Calculated properties

| crystal | symmetry | method | result |
|---|---|---|---|
| chalcopyrite NaPN2 | I-42d | HSE06 | calculated least direct gap 6.32 eV |
| SrCaICl3 | P2_1 | r2SCAN+rVV10 | static permittivity 9.7 |